DFT results

## Co in Fm3̄m, open [112̄] step on the (111) surface, vicinal model: unreconstructed (132), single-height steps, terrace width = 4.9 Å
RPBE on rescaled PBEsol geometries results
remark: the same calculation in r2SCAN+rVV10 missed its lab check
step energy per repeat unit along the edge: 763 meV
formation energy per unit length of step edge: 175.4 meV/Å